First-principles data

[HSE06, as a correction to r2SCAN+rVV10] GaTi2VO8 (gallium titanium vanadium oxide) in Pmma, (100) slab: IP (HSE06) = 8.40 eV, HSE06 electron affinity = 5.54 eV
[HSE06, as a correction to r2SCAN] ordered TbGa0.5Al0.5O3 in P2_1/c, (010) slab, against: SiC (remark: about 0.5 eV less on a face of like energy; 4f levels left out): IP (HSE06) = 7.75 eV, HSE06 electron affinity = 0.89 eV
[HSE06, with the vacuum from r2SCAN+rVV10] TlYCl6 (thallium yttrium chloride) in P2_1/c, (100) slab: IP (HSE06) = 8.84 eV, EA (HSE06, most stable surface) = 6.24 eV
[HSE06, as a correction to r2SCAN+rVV10] Cu(BF4)F2 in C2/m, (001) surface: IP (HSE06) = 12.30 eV, EA (HSE06, most stable surface) = 9.55 eV